{"compound": "InGa3As2Sb2 (11-20)", "space_group": "P3m1, #156", "system": "8.6 Å film", "method": "DFT (PBE)", "calculated direct band gap [eV]": 0.963}